DFT results

Formula & Space group & Case & Theory & Remark & Result \\
\hline
orthorhombic Li3AsSSe3 & Amm2, orthorhombic & Cm chemical order, 42% hetero-pairs & mBEEF & doubtful: it includes the strain energy of another functional's geometry & formation energy per atom -0.71 eV atom⁻¹ \\
C8H6Se2 & P21/c & at 2 GPa & HSE06+D3 & - & maximum distance from Se to its first-shell neighbors 1.868 Å; dilatation ΔV/V -13.23 % \\
CaNiGa6 & P4/mmm & - & r²SCAN & - & compression modulus 79 GPa \\
HfNb2Si2C5 & R3m & -3% biaxial strain in the (0001) plane & r²SCAN & - & mean atomic volume 12.5 Å3/atom \\